First-principles data

formula; symmetry; system; functional; ionization energy [eV]
Pt3VS2Se6; -; 2D sheet; WC; 5.00
CaMg5P4; P-3m1; (11-20) surface, 8.4 Å film; PBEsol; 4.40
Al5PAsSb3(010) surface; Imm2, orthorhombic; 4.2 Å thick layer; PBEsol; 4.91
Zr2N2O(101) surface; I4/mmm, tetragonal; 11.3 Å thick layer; PBEsol; 4.96
BiPbO2Cl(110) surface; Cmcm, orthorhombic; 15.3 Å thick layer; r²SCAN; 5.56
GaInS2Se(010) surface; Cm, monoclinic; 5.7 Å thick layer; LDA; 5.93
β-PbO2(110) surface; P4_2/mnm, tetragonal; 10.6 Å thick layer; HSE06; 8.05
HgCdTe2; -; (001)-oriented slab, roughly 12 angstroms thick, using the ordered phase's crystallographic axes, outermost tellurium atoms replaced by selenium; PBEsol; 4.95